InNaGeS₄ in P6₃
functional: PBE+D3(BJ)
theoretical lowest direct bandgap: 1.188 eV